First-principles data

Task: estimate the DFT (PBEsol) result for TiMoAlC(11-20) surface in P-3m1, trigonal (6.0 Å thin film).
Answer: specific surface energy 2.81 J/m2